Q: What does PBEsol give for Fe<sub>4</sub>Co (Fmmm) ([100]–[010] shear strain: +4.5%)?
A: The electronic density of states near the Fermi level (within about 0.2 eV) is 0.976 states/eV per atom, the spin polarization near the Fermi level is 4.23 %, the max. atomic spin moment m<sub>s</sub> is 2.380 μ_B, the energy relative to the unstrained structure is 7.951 meV atom⁻¹ and the shear stress is 5.388 GPa.

Q: What does r2SCAN give for Ga<sub>4</sub>As<sub>3</sub>Bi (Pmm2) (remark: doubtful)?
A: The electronic density of states near the Fermi level (within about 0.2 eV) is 0.007 states/eV per atom.

Task: estimate the rSCAN result for AlB2-type YB<sub>2</sub>.
Answer: electronic density of states near the Fermi level (within about 0.2 eV) 0.287 states/eV per atom and mean Fermi velocity ⟨v<sub>F</sub>⟩ 6.484 10⁵ m/s

Q: What does TPSS give for CaAl<sub>2</sub>CGe (P3m1)?
A: The electronic density of states near the Fermi level (within about 0.2 eV) is 0.200 states/eV per atom.

Q: What does r2SCAN give for Ba2HfTaO6 (P4/mmm) (-1.2% uniaxial strain along [001]) (remark: doubtful: the k-mesh, or the interpolation on it, may be too coarse)?
A: The electronic density of states near the Fermi level (within about 0.2 eV) is 0.201 states/eV per atom.

Task: estimate the PBE result for hcp Ag.
Answer: electronic density of states near the Fermi level (within about 0.2 eV) 0.291 states/eV per atom and mean Fermi velocity ⟨v<sub>F</sub>⟩ 12.80 10⁵ m/s

Task: estimate the PBE result for V<sub>6</sub>GeSi (Pm-3) (-2.4% axial strain in the [001] direction).
Answer: electronic density of states near the Fermi level (within about 0.2 eV) 1.367 states/eV per atom, energy relative to the unstrained structure 4.285 meV atom⁻¹ and uniaxial stress (tension positive) -5.302 GPa

Q: What does PBE give for MnCr<sub>2</sub>Co (P3m1)?
A: The electronic density of states near the Fermi level (within about 0.2 eV) is 1.368 states/eV per atom and the mean Fermi velocity ⟨v<sub>F</sub>⟩ is 2.278 10⁵ m/s.

Q: What does rVV10 give for Pb<sub>3</sub>SiC<sub>2</sub> (P3m1)?
A: The electronic density of states near the Fermi level (within about 0.2 eV) is 0.345 states/eV per atom.

Q: What does PBEsol give for AlZrGeN (P-6m2) (at 1.5 GPa) (remark: doubtful)?
A: The electronic density of states near the Fermi level (within about 0.2 eV) is 0.265 states/eV per atom.

Task: estimate the LDA result for PtPdCo<sub>2</sub> (C2/m).
Answer: electronic density of states near the Fermi level (within about 0.2 eV) 1.089 states/eV per atom, mean Fermi velocity ⟨v<sub>F</sub>⟩ 3.114 10⁵ m/s, spin polarization near the Fermi level -67.84 % and max. atomic spin moment m<sub>s</sub> 1.828 μ_B

Q: What does WC give for YVCoAg (Amm2)?
A: The electronic density of states near the Fermi level (within about 0.2 eV) is 0.687 states/eV per atom and the mean Fermi velocity ⟨v<sub>F</sub>⟩ is 1.959 10⁵ m/s.

Q: What does GFN1-xTB (tight binding) give for SnSi<sub>4</sub>C<sub>2</sub>Ge<sub>3</sub> (Cm) ((001) biaxial strain, ε = -1%)?
A: The electronic density of states near the Fermi level (within about 0.2 eV) is 0.059 states/eV per atom, the energy relative to the unstrained structure is 2.051 meV atom⁻¹ and the direction-averaged in-plane stress σ<sub>ip</sub> (positive for tension) is -1.747 GPa.

Q: What does PBEsol give for CoSi (Fm-3m)?
A: The electronic density of states near the Fermi level (within about 0.2 eV) is 0.719 states/eV per atom and the energy per atom referenced to the P213 structure is 760.5 meV atom⁻¹.

Q: What does r2SCAN give for ZrRu (Pm-3m) (on the lattice of TiRu)?
A: The electronic density of states near the Fermi level (within about 0.2 eV) is 0.270 states/eV per atom and the mean Fermi velocity ⟨v<sub>F</sub>⟩ is 8.471 10⁵ m/s.

Task: estimate the LDA result for WGeSi (Cm) (uniaxial [010] strain of +3%, laterally clamped) (remark: doubtful).
Answer: electronic density of states near the Fermi level (within about 0.2 eV) 0.154 states/eV per atom